Calculated properties

Formula	Symmetry	Case	Functional	Closest copper–sulfur distance, charge state +2 [Å]	Closest copper–sulfur distance, charge state +1 [Å]	Closest copper–sulfur distance, charge state -1 [Å]	Closest copper–sulfur distance, charge state -3 [Å]
stibnite Sb2S3	Pnma	interstitial Cu	DD-RSH-CAM	2.31	2.28	2.24	2.28